formula & symmetry & case & theory & remark & result \\
\hline
cubic HfRu₃C & Pm-3m & biaxially strained by -1.6% in the (110) plane & SevenNet-l3i5 (machine-learned potential) & - & E_strain 7.110 meV per atom; direction-averaged in-plane stress σip (positive for tension) -5.284 GPa \\
hexagonal MnFeGe & P6₃/mmc & - & OFR2 & - & magnetization M 0.9 Bohr magnetons per atom \\
monoclinic Al₂TaC₂ & C2/m & C2/m site ordering & vdW-DF-cx & doubtful: it includes the strain energy of another functional's geometry & relative energy vs. C2/c ordering 3.716 meV per atom \\
rhombohedral CuNiO₂ & R-3m & - & PBEsol & - & E_form -0.8 eV/atom \\
tetragonal PbHg₄S₅ & I4/mmm & - & PET-OMat-S (machine-learned potential) & - & volume 23 Å^3/atom \\
C50H56F4N4O2 & P-1 & - & rVV10 & - & volume 9 Å^3/atom \\
monoclinic LaPtAu₂ & C2/c & at 3 GPa & r2SCAN & - & lattice constant a 5.295 Å; b-axis length 13.64 Å; lattice constant c 5.301 Å; mass density 14.31 g/cc; nearest-neighbor distance averaged over all atoms 2.800 Å; smallest first-neighbour distance of platinum 2.727 Å \\
LaIrNbO6 & P-31c & - & HSE06 & - & magnetization M 0.1 Bohr magnetons per atom \\